Calculated properties

crystal; symmetry; system; functional; result
AgIn3Te5; R3; temperature: 300; Boltzmann equation in PET-MAD, on a structure that the potential relaxed and DFT didn't; "mean lattice thermal conductivity κL at 300 K (BTE, machine learning potential) 0.33 W/mK; MLIP-BTE lattice thermal conductivity κL in the best-conducting direction at 300 K 0.39 W/mK; Boltzmann-transport lattice thermal conductivity κl along the poorest-conducting direction at 300 K from a machine-learned force field 0.30 W/mK; κph anisotropy ratio (max/min, 300 K, MLFF + BTE) 1.28; Tr(κL)/3 of the isotope-pure crystal at 300 K from the phonon Boltzmann equation with an ML interatomic potential 0.33 W/mK; phonon ⟨Γ/ω⟩ at 300 K (MLIP, BTE) 3.47 %"
LiPt2Al4; R-3m; -; DFT (r2SCAN); atomic volume 15.3 A^3/atom
trigonal K8LiTe; P3m1, #156; -; DFT (r2SCAN); magnetic moment 0.00 μ_B/atom
hexagonal AsHTh; P-6m2, #187; -; DFT (r2SCAN); magnetic moment 0.00 μ_B/atom
tetragonal O5WZr; P4/n, #85; -; r²SCAN+U; "computed smallest direct band-gap energy Eg,dir 3.21 eV; computed band gap with SOC 3.00 eV"
tetragonal ordered Ba0.5Sr0.5In2I4; I-4, #82; -; r²SCAN+rVV10; "elastic shear modulus 7 GPa; modulus of elasticity 18.9 GPa"
rock salt indium monotelluride; -; -; r²SCAN+rVV10, for the best-conducting or the mean polarisation; "photon energy at which the interband ε2 reaches 1 for the best-conducting or the mean polarization 1.74 eV; Epl of the lowest plasmon mode (best-conducting or average polarization) 1.63 eV"
Ag4Mn3O8; R-3m; -; Boltzmann equation in r²SCAN+U; "proportion of κ_lat due to intermode phonon tunnelling at 300 K (Boltzmann transport, r²SCAN+U) 2.82 %; mean fractional linewidth ⟨Γ/ω⟩ at T = 300 K from the r2SCAN+U phonon Boltzmann equation 0.88 %"
Au3InO6; R-3; -; DFT (r2SCAN); largest eigenvalue of κ_lat (r2SCAN, phonon BTE, T = 300 K) 28.57 W/mK
HfTa3Ge4As3Se; P4mm; -; DFT (r2SCAN); atomic volume 17.4 A^3/atom
orthorhombic scandium oxybromide; Pnma, #62; -; r²SCAN+rVV10; bulk modulus 30 GPa
Sn16O31; Fmm2; (101) surface; DFT (r2SCAN); γ_surf 1.35 J/m²